Simulation summary

the reaction Cu(hfac)(vtms)* → Cu(vtms)* + hfac* on Al-terminated θ-CuAl2(001) precovered with 5.5 C2H5 per nm² (1.83 nm² cell, hfac: hexafluoroacetylacetonate, vtms: vinyltrimethylsilane, SiC5H12) was studied in optB88-vdW//rev-vdW-DF2 (remark: the same calculation in rev-vdW-DF2 missed its lab check on clean surfaces' barriers; the surface itself rearranges; the layer rearranges into a higher form than its reference, and a lower one may exist; no saddle was found on the path; it binds differently on the clean surface), where its gas-referenced peak energy of the proposed pathway relative to that on the bare surface equals 3.56 eV.